Computed values

The reaction InMe3 → InMe2* + Me* (dissociative adsorption) on adsorbate-free Pt(111) (1.07 nm² surface cell) was studied in rev-vdW-DF2//r²SCAN+rVV10 (remark: not checked against measurements; its electronic state is in doubt), where its reaction energy (from the separated reactants to the product) equals -2.74 eV.

Within rev-vdW-DF2//r²SCAN+rVV10, the reaction SnH3* + H* → SnH2* + H2(g) (elimination from an adsorbed fragment; the group's H leaves with the other site's H) at the two atoms of one dimer (Si-SnH3 and Si-H) on otherwise H-covered Si(001)-2×1 (2.36 nm² cell) (remark: not checked against measurements; the path's product lies well above the lowest) is found to have a reaction energy (to the separated products) of 1.96 eV.

Within rev-vdW-DF2, the reaction CHOH* → CH* + OH* on Al-terminated D023-ZrAl3(110) (remark: not checked against measurements) is found to have a reaction energy (each species adsorbed separately) of -2.23 eV.

Me-amd_ads + O_ads → CH3NC(CH3)NCH2_ads + OH_ads on Cu(111) (Me-amd: N,N'-dimethylacetamidinate) was studied in rev-vdW-DF2 (remark: not checked against measurements), where its reaction energy (each species adsorbed separately) equals 0.05 eV.

Within rev-vdW-DF2, HCOOH* → CHOH* + O* on Mo(321) precovered with 1.2 C6H6/nm² (surface cell area 1.67 nm²) (remark: not checked against measurements) is found to have a reaction energy (each species adsorbed separately) of -1.16 eV.

the dissociation of adsorbed SiF2I2 into adsorbed SiFI2 and adsorbed F on the Si-terminated (021) surface of ZrSi2 (c < a < b setting) was studied in RPBE//rev-vdW-DF2 (remark: not checked against measurements), where its reaction energy (each species adsorbed separately) equals -0.58 eV.

Within r²SCAN+rVV10//rev-vdW-DF2, the dissociation of adsorbed H2O into adsorbed OH and H on O-precovered Ir(211) (9.1 O atoms per nm²) (surface cell area 1.09 nm²) (remark: not checked against measurements; the layer rearranges into a lower form than its reference; the layer rearranges into a higher form than its reference, and a lower one may exist; the layer has a lower arrangement that the search missed; the search may have missed a lower arrangement of the layer) is found to have a reaction energy (each species adsorbed separately) of 0.65 eV.

Within RPBE//rev-vdW-DF2, the reaction SiH3CH3* → CH3* + SiH3* on Si-terminated NiSi2(111) precovered with 5.2 CH3 per nm² (1.15 nm² cell) (remark: not checked against measurements) is found to have a reaction energy (each species adsorbed separately) of 0.15 eV.

The etch step (*N)2(*NH)Si(NH2) + HF(g) + NH3(g) → (*N)(*NH)SiF(NH2) + *NH + NH3(g) (HF breaking the Si-N back bond (to *N), with NH3 as the proton's relay) on a-Si3N4 surface at coverages of 4.3 nm⁻² for NH2 and 4.3 nm⁻² for NH (scission of the 1.81 Å bond at the Si with starting Si-N bonds of 1.71, 1.71, 1.81 and 1.85 Å, in-plane cell area 1.16 nm²) was studied in RPBE//r²SCAN+rVV10 (remark: not checked against measurements; one patch of a glass that a learned potential made; one site of one small amorphous model; the surface is metastable, as it has a lower form), where its reaction energy (from the separated reactants to the separated products, at the best site found) equals -1.77 eV.

the reaction Hf(NH2)Cp2Cl2* → HfCp2Cl2* + NH2* on Hf/N-terminated HfN(100) was studied in r²SCAN+rVV10//rev-vdW-DF2 (remark: this method puts whole depositions too far uphill; an adsorbate's ring lies on the surface, and has nearly left its metal), where its reaction energy (each species adsorbed separately) equals 1.00 eV.

The ligand transfer F* + BCl3 → Cl* + BFCl2, which hands Cl to a top Ga atom (originally bonded to 5 F; already with 1 Cl in place of as many F) on fivefold site of GaF3(01-12) (2.01 nm² surface cell) was studied in rev-vdW-DF2//r²SCAN+rVV10 (remark: not checked against measurements; other bonds change too; the ligand ends on another atom), where its reaction energy (from the separated reactants to the separated products) equals -0.95 eV and its desorption energy of the gaseous product equals -0.06 eV.

Within rev-vdW-DF2, the elementary step Al(C2H5)2* + RuF5* → Al(C2H5)2F* + RuF4* on Al/Ru-terminated RuAl(110) (remark: this method puts whole depositions too far uphill) is found to have a reaction energy (each species adsorbed separately) of -1.60 eV.

Within optB88-vdW//rev-vdW-DF2, SiH3Cl* → SiH2Cl* + H* on Mo3Si(110), Si-terminated, 3.7 PF3 nm⁻² precoverage (surface cell area 1.35 nm²) (remark: not checked against measurements; the layer rearranges into a higher form than its reference, and a lower one may exist) is found to have a reaction energy (each species adsorbed separately) of -0.08 eV.

The reaction B-N + HBr → B-Br + H-N of one molecule with one B-N bond in amorphous SiBCN with 8 at.% H (Si28B24N54C8H10 model) (cleaving one typical 1.43 Å bond, attacked B center with 2 N and 1 C ligands, leaving N linked to 2 B and 1 Si, angles to the bond at the leaving atom 107° and 120°) was studied in rev-vdW-DF2 on r²SCAN+rVV10 geometries (remark: the same calculation in r2SCAN+rVV10 missed its lab check on reaction energies; the glass is a bond-switching model; other bonds change too; this glass's gap and easiest reactions may be those of defects; the attacked bond doesn't fully break), where its reaction energy (from the free gas and the empty glass, negative if favourable) equals 0.91 eV.

Within RPBE//r²SCAN+rVV10, the etch step H(g) → H (on the site's neighbour Ge), with the surface's Ge-Ge parted (the first reaction of H• near the Si-Ge back bond of (*Ge)(*GeF)(*Si)SiF) on Si0.5Ge0.5(100)-(2×1):F (one F per dimer atom) (near the site: one Ge that starts bonded to Si at 2.39, Ge at 2.44, Ge at 2.44 and Ge at 2.45 Å, 1.22 nm² cell) (remark: not checked against measurements; one random arrangement of the alloy) is found to have a reaction energy (from the separated reactants to the product) of -1.00 eV.

the reaction SiH3Cl* → SiH2Cl* + H* on Co/Si-terminated CoSi(100) precovered with 0.6 iPr-dad per nm² (1.56 nm² cell, iPr-dad: 1,4-diisopropyl-1,4-diazabutadiene) was studied in optB88-vdW//rev-vdW-DF2 (remark: not checked against measurements; it may split as it lands), where its reaction energy (each species adsorbed separately) equals -0.15 eV.

Within RPBE//r²SCAN+rVV10, the reaction O-H* + TiCl4 → O-TiCl3* + HCl (first ligand exchange) on hydroxylated α-Al2O3(1-102), with 4.1 terminal OH and 4.1 bridging OH per nm² (1.22 nm² supercell) (remark: not checked against measurements; other bonds change too) is found to have a reaction energy (from the separated reactants to the separated products) of -0.10 eV.

The reaction B-O + HCl → B-Cl + H-O of one molecule with one B-O bond in borosilicate glass (BSG) with 4 B atoms per 15 Si atoms (Si30B8O72 cell) (one site picked for a low-lying product, d(B–O) = 1.37 Å, ∠B–O–B = 130°, attacked B bound to 3 O, leaving O to 2 B) was studied in rev-vdW-DF2 on r²SCAN+rVV10 geometries (remark: the same calculation in r2SCAN+rVV10 missed its lab check on reaction energies; the glass is a bond-switching model), where its reaction energy (from the free gas and the empty glass, negative if favourable) equals -0.43 eV.

*SiI2 → *SiI + *I on Mo5Si3(110) (Si-terminated) was studied in optB88-vdW//rev-vdW-DF2 (remark: not checked against measurements), where its reaction energy (each species adsorbed separately) equals -0.60 eV.

The etch step (*Br)(*OH)GaBr2 → the surface without it + GaBr3(g) (GaBr3 leaving; once the site has reacted with 3 HBr) on pristine amorphous InGaZnO4 (attack on the 1.93 Å bond of the Ga with pre-reaction bonds to O (1.93 Å) and Br (2.28, 2.28, 2.39 Å), in a cell of 1.16 nm²) was studied in RPBE//r²SCAN+rVV10 (remark: not checked against measurements; it's only for a move to another site; one patch of a glass that a learned potential made), where its reaction energy (to the adsorbed products, before desorption) equals -0.03 eV.

The reaction Ta-N + H2S → Ta-SH + H-N of one molecule with one Ta-N bond in Ta3N5 (amorphous) (averaged over 2 representative bonds) was studied in PBE0-D3(BJ) on r²SCAN+rVV10 geometries (remark: the same calculation in r2SCAN+rVV10 missed its lab check on reaction energies; a learned potential made the glass; the search is unsure in glasses with a metal; many such bonds gave no path; at some sites the attacked bond doesn't fully break; at some sites it includes a lasting rearrangement of the glass), where its reaction energy (from the free gas and the empty glass, negative if favourable) equals 0.24 eV.

Within r²SCAN+rVV10//rev-vdW-DF2, the reaction ScCp2Cl* + SiH3* → ScCp2* + SiH3Cl* on Sc/Si-terminated ScSi(010) (axes c < a < b) (remark: this method puts whole depositions too far uphill) is found to have a reaction energy (each species adsorbed separately) of 1.55 eV.

The reaction Si-O + NH3 → Si-NH2 + H-O of one molecule with one Si-O bond in densified SiO2 glass (for one representative 1.61 Å Si–O bond, attacked Si coordinated by 4 O, leaving O by 2 Si, Si–O–Si angle 148°) was studied in r²SCAN on r²SCAN+rVV10 geometries (remark: the same calculation in r2SCAN+rVV10 missed its lab check on reaction energies; the glass is a bond-switching model; other bonds change too), where its reaction energy (from the free gas and the empty glass, negative if favourable) equals 1.60 eV.

Within RPBE//rev-vdW-DF2, the reaction RhCp(CO)2* + O* → Rh(cyclo[CCHCHCHCH])(CO)2* + OH* on Rh(100) (remark: this method puts whole depositions too far uphill; an adsorbate's ring lies on the surface, and has nearly left its metal) is found to have a reaction energy (each species adsorbed separately) of -0.81 eV.